DFT results

r2SCAN gives an O atom (bonded to 2 In and 2 Zn; 3.75 Å from the defect) at interstitial H (charge +1; as a hydroxyl; nearest metals In at 2.6 Å, In at 2.7 Å, In at 2.8 Å, Ga at 2.8 Å and Zn at 2.9 Å) in amorphous InGaZnO4 (cooled at 270 K/ps) (remark: not checked against measurements; a learned potential made the glass; includes a lasting rearrangement of the glass; without the cell's charged background, about 0.2 eV higher per unit of positive charge; with the core hole its sign may differ) an initial-state ΔBE(O 1s) vs. the O mean in the defect-free film of -0.43 eV and a change in the atom's initial-state O 1s binding energy on introducing the defect of 0.07 eV.

r2SCAN predicts that an O atom (bonded to 1 In, 1 Ga and 1 Zn; 3.47 Å from the defect) at an O vacancy holding two H (charge +2; as one H on metal and a hydroxyl; the missing O was bonded to 3 In; nearest metals In at 1.8 Å, In at 2.3 Å, In at 2.3 Å, In at 3.2 Å and In at 3.6 Å) in amorphous In-Ga-Zn-O (In:Ga:Zn = 10:1:1) (remark: not checked against measurements; a learned potential made the glass; without the cell's charged background, about 0.2 eV higher per unit of positive charge; with the core hole its sign may differ) has an initial-state ΔBE(O 1s) vs. the O mean in the defect-free film of 0.48 eV and a change in the atom's initial-state O 1s binding energy on introducing the defect of 0.09 eV.